| Crystal | Symmetry | System | Method | Remark | Result |
|---|---|---|---|---|---|
| monoclinic HfO2 | P21/c | Ca on Hf's site, charge -1, spin 1/2, about C1 symmetry, nucleus: O with 2 Hf at 1.96 to 2.04 Å and 1 Ca at 2.20 Å, 2.93 Å from the atom with the most spin | r2SCAN on HSE06 geometries | this charge is never the stable one | ¹⁷O CQ 1.74 MHz; N↑ − N↓ in the atom's Voronoi cell 0.029 electrons |
| m-zirconium(IV) oxide | - | substitutional Li impurity at the Zr site, charge -2, spin 1/2, about C1 symmetry, nucleus: O with 3 Zr at 2.05 to 2.20 Å, 2.72 Å from the atom with the most spin | r2SCAN on HSE06 geometries | this charge is never the stable one; the sign means little, as η is near 1 | ¹⁷O CQ -1.24 MHz |
| quartz (silicon(IV) oxide) | P3221, no. 154 | substitutional Pb impurity at the Si site, charge -1, spin 1/2, about C1 symmetry, nucleus: O with 1 Si at 1.57 Å and 1 Pb at 2.11 Å, 2.11 Å from the atom with the most spin | r2SCAN on HSE06 geometries | - | ¹⁷O CQ -4.33 MHz; N↑ − N↓ in the atom's Voronoi cell 0.061 electrons |
| zircon-type hafnium(IV) silicate | - | substitutional La impurity at the Hf site, charge +1, spin 1, about C1 symmetry, nucleus: O with 1 Si at 1.66 Å and 2 Hf at 2.19 to 2.29 Å, 2.25 Å from the atom with the most spin | r2SCAN on HSE06 geometries | the defect's images may have set the spin's place; the sign means little, as η is near 1 | ¹⁷O CQ 3.86 MHz |
| corundum (aluminum(III) oxide) | - | substitutional Cl impurity at the O site neighboring a substitutional F impurity at the O site, charge -1, spin 1/2, about C1 symmetry, nucleus: O with 3 Al at 1.76 to 1.85 Å, 2.6 Å from the atom with the most spin | r2SCAN on HSE06 geometries | this charge is never the stable one | ¹⁷O CQ 3.33 MHz; N↑ − N↓ in the atom's Voronoi cell 0.049 electrons |
| hafnium zirconate (HfZrO4) | Pc, no. 7 | substitutional Sc impurity at the Hf site neighboring a substitutional Sc impurity at the Hf site, polar orthorhombic phase, Hf and Zr in alternate (001) planes, charge -1, spin 1/2, about C1 symmetry, nucleus: O with 1 Sc at 2.06 Å, 1 Zr at 2.11 Å and 1 Hf at 2.16 Å, 2.63 Å from the atom with the most spin | r2SCAN on HSE06 geometries | this charge is never the stable one | ¹⁷O CQ 1.67 MHz; N↑ − N↓ in the atom's Voronoi cell 0.095 electrons |
| β-gallium sesquioxide | C2/m, no. 12 | substitutional Ag impurity at the Ga site, charge +1, spin 1/2, on the Ga site with 6 O at a mean 2.00 Å, about C1 symmetry, nucleus: O with 2 Ga at 1.87 to 2.00 Å and 1 Ag at 2.00 Å, 3.23 Å from the atom with the most spin | r2SCAN on HSE06 geometries | the sign means little, as η is near 1 | ¹⁷O CQ 8.03 MHz |
| periclase (magnesium monoxide) | - | substitutional B impurity at the Mg site neighboring a substitutional F impurity at the O site, charge +1, spin 1/2, about Cs symmetry, nucleus: O with 1 B at 1.51 Å and 5 Mg at 2.09 to 2.46 Å, 1.51 Å from the atom with the most spin | r2SCAN on HSE06 geometries | - | ¹⁷O CQ -4.32 MHz; N↑ − N↓ in the atom's Voronoi cell 0.035 electrons |